Simulation summary

With transition-state theory on HSE06-D3(BJ)//r²SCAN+rVV10 (no better than guessing on published processes), we obtain for the initial uptake of (2,4-dimethylpentadienyl)(ethylcyclopentadienyl)ruthenium with no inhibitor on native tungsten oxide, modeled as amorphous WO3 with 4.1 OH groups per nm², relative to amorphous SiO2 with 4.1 OH groups per nm² (precursor partial pressure 10 Pa) (remark: r2SCAN+rVV10 missed its lab check on sticking probabilities; first steps on ideal surfaces, not a film's selectivity; one patch of a glass that a learned potential made; the slab has a lower form; this approach missed its lab check on selectivity; uptake on SiO2 is rough) a lg of the uptake rate on surface-oxidised W relative to that on SiO2, at 250 °C of 6.2 and a lg of the uptake rate on surface-oxidised W relative to that on SiO2, at 350 °C of 5.0.